Formula & Case & Theory & Remark & ⁶⁷Zn quadrupole coupling C_Q (eQV_zz/h) [MHz] \\
\hline
amorphous In-Zn oxide (In:Zn = 1:2) & Zn atom (bonded to 4 O; 3.56 Å from the defect) at an O vacancy holding one H (charge -1; as H on metal; the missing O was bonded to 2 In and 2 Zn; nearest metals Zn at 1.9 Å, In at 2.1 Å, In at 2.3 Å, Zn at 2.7 Å and Zn at 3.2 Å) & HSE06 on r2SCAN geometries & such values missed their lab check; a learned potential made the glass; it may ionize in a larger cell; metals trap two of the electrons, and in HSE06 such forms are almost never as stable as charge +1 & -15.7 \\
amorphous Ga-Zn-O with Ga:Zn = 1:5 & Zn atom (bonded to 4 O; 3.12 Å from the defect) at an O vacancy holding one H (charge -1; as H on metal; the missing O was bonded to 5 Zn; nearest metals Zn at 2.0 Å, Zn at 2.0 Å, Zn at 2.2 Å, Zn at 2.4 Å and Zn at 2.5 Å) & HSE06 on r2SCAN geometries & such values missed their lab check; a learned potential made the glass; it may ionize in a larger cell; metals trap two of the electrons, and in HSE06 such forms are almost never as stable as charge +1 & 21.6 \\
amorphous phase of In-Ga-Zn-O with 1:3:6 cation stoichiometry & Zn atom (bonded to 4 O at 1.95 to 2.02 Å), defect-free, quenched sample 5 & LAK on r2SCAN geometries & such values missed their lab check; a learned potential made the glass & 19.9 \\